orthorhombic MgCoVO4 (space group Pnma, No. 62) by PBE+U → largest atomic spin magnetic moment 2.670 μB
monoclinic H4MnO2BrCl (space group Cm, No. 8), +0.5% uniaxial strain along [010] by r²SCAN → largest atomic spin magnetic moment 4.561 μB
tetragonal La2AlNiO6 (space group P4/mmm, No. 123), -0.5% biaxial strain in the (001) plane by RPBE (remark: doubtful) → largest atomic spin magnetic moment 0.004 μB
orthorhombic lithium iron phosphate (LiFePO4) (space group Pnma, No. 62), -1% biaxial strain in the (001) plane by GGA-PBEsol → largest atomic spin magnetic moment 3.579 μB, strain-induced change in total energy 1.557 meV atom⁻¹, average in-plane normal stress (+ tensile, − compressive) -2.107 GPa; vs observed: unstrained LiFePO4 (olivine, Pnma): ordered moment = 3.8 μB (for Fe, neutron diffraction)
K2IrF6 (space group P-3m1) by r²SCAN+D3(BJ)-ATM → largest atomic spin magnetic moment 0.524 μB
Co2NiZn7O10 (space group P3m1) by PBE+U → largest atomic spin magnetic moment 2.690 μB
Gd3Os2Ge3 (space group Cmcm) by PBE+U → largest atomic spin magnetic moment 6.920 μB
tetragonal La2CoAlO6 (space group P4/mmm, No. 123) by GGA-PBE (remark: doubtful) → largest atomic spin magnetic moment 1.059 μB
tetragonal NaMn2InTe4 (space group I-42m, No. 121) by PBE+U → largest atomic spin magnetic moment 4.547 μB
GeVS2Se2, 2D form, on the lattice of TiVS2Se2 by GGA-PBEsol (remark: doubtful) → largest atomic spin magnetic moment 0.377 μB
CdCoF4 (space group Cmmm), spins alternating (110) planes by rSCAN → largest atomic spin magnetic moment 2.760 μB
triclinic Ba3NbV2O9 (space group P1, No. 1) by PBE+U → largest atomic spin magnetic moment 1.820 μB
orthorhombic SrNi2Nb2O9 (space group Aea2, No. 41) by PBE+U → largest atomic spin magnetic moment 2.010 μB
NiSnO2Cl2, 2D form, -0.75% uniaxial strain along a shortest lattice vector by PBE+U → largest atomic spin magnetic moment 1.729 μB
trigonal VMoSSe3 (space group P3m1, No. 156), on the lattice of WMoSSe3 by r²SCAN (remark: doubtful) → largest atomic spin magnetic moment 1.085 μB
hexagonal Y2Mn2N3Cl3 (space group P-6m2, No. 187) by HSE → largest atomic spin magnetic moment 4.084 μB